ordered Cd₀.₃₇₅Zn₀.₆₂₅Br₂ (space group C2), (110) face by r2SCAN+rVV10 (remark: may be polar) -> surface energy 0.4 J/m2
CoIrSb₆ (space group Pmmn) by r²SCAN -> bulk modulus 99 GPa